DFT results

rev-vdW-DF2 run on (101)-oriented alpha-cristobalite SiO2 with 4.9 Q3 Si-OH surface sites per nm², band of the antisymmetric N-C stretch of CH3 bonded to N (mixed with the rock of CH3 bonded to N; the higher in wavenumber of 2 such; one mode per cell) at the reacting site after the step O-H* + HfCp(NMe2)3 → O-Hf(C5H5)(NMe2)2* + HNMe2, lateral cell size 1.6 nm² (remark: the product may have lower forms) finished: mean length of the stretching bonds = 1.454 Å
r²SCAN+rVV10 run on adsorbate-free Ru(0001), band of the symmetric C-H stretch of CH2 bonded to C and S (one mode per cell) at the reacting site after the step EtSH → SEt* + H* (EtSH dissociates at a bond to H), lateral cell size 1.0 nm² (remark: the product may have lower forms) finished: mean length of the stretching bonds = 1.093 Å, Cartesian force constant between the bond's two atoms (along the bond) = 30.4 eV/Å²
DFT (PBEsol) run on hydrogen-terminated germanium (111) with one hydrogen atom on every surface atom, band of the Ge-H stretch of GeH bonded to three Ge (one mode per cell) at the reacting site before the step Ge-H* + HfCl4 → Ge-HfCl3* + HCl, lateral cell size 1.2 nm² finished: mean length of the stretching bonds = 1.553 Å
DFT (PBEsol) run on β-Si3N4(0001) with 6.0 NH2 and 6.0 NH per nm², band of the antisymmetric Si-N stretch of NH bonded to two Si (one mode per cell) at the reacting site before the step N-H* + Hf(NEtMe)4 → N-Hf(NEtMe)3* + HNEtMe, 1.5 nm² cell finished: mean length of the stretching bonds = 1.719 Å
DFT (PBEsol) run on H-terminated Si(100)-(2×1) (one H per dimer atom), band of the symmetric Hf-Cl stretch of Cl bonded to Hf (one mode per cell) at the reacting site after the step Si-H* + HfCl4 → Si-HfCl3* + HCl, lateral cell size 1.2 nm² (remark: the product may have lower forms) finished: mean length of the stretching bonds = 2.298 Å
DFT (PBEsol) run on 4H-SiC(11-20) covered with hydrogen except at the reacting site, band of the C-Si stretch of SiH3 bonded to C (mixed with the motion of the slab's own bonds; one mode per cell) at the reacting site after the step SiH4(g) → SiH3* + H* (at two bonded surface atoms (bare Si and bare C)), lateral cell size 1.1 nm² (remark: the product may have lower forms) finished: mean length of the stretching bonds = 1.905 Å
r²SCAN+rVV10 run on hydroxylated monoclinic HfO2(-111), with 2.3 terminal OH and 2.3 bridging OH per nm², band of the Hf-O stretch of O bonded to two Hf (mixed with the skeletal bend at Hf bonded to two Cl and two O; one mode per cell) at the reacting site after the step O-H* + O-HfCl3* → (O)2HfCl2* + HCl (earlier: HfCl4 binds at O-H and loses Cl as HCl), 1.3 nm² cell (remark: the product may have lower forms) finished: mean length of the stretching bonds = 2.028 Å, Cartesian force constant between the bond's two atoms (along the bond) = 11.0 eV/Å²
rev-vdW-DF2 run on hydroxylated α-Al2O3(0001) surface with 15.3 bridging OH groups per nm², band of the symmetric C-H stretch of CH3 bonded to Si (2 modes per cell) at the reacting site after the step O-H* + SiMe2(NMe2)2 → O-SiMe2(NMe2)* + HNMe2, lateral cell size 1.4 nm² (remark: the product may have lower forms) finished: mean length of the stretching bonds = 1.104 Å
r²SCAN+rVV10 run on AlN(10-10) surface with each top-layer Al capped by one NH2 and each top-layer N by one H, band of the Si-N stretch of NH bonded to Al and Si (mixed with the skeletal bend at Si bonded to three C and N; bend of NH bonded to three Al; one mode per cell) at the reacting site after the step N-H* + SiMe3(NMe2) → N-SiMe3* + HNMe2, lateral cell size 0.9 nm² (remark: the product may have lower forms) finished: mean length of the stretching bonds = 1.734 Å, Cartesian force constant between the bond's two atoms (along the bond) = 19.0 eV/Å², share of the named motion in the band = 36 %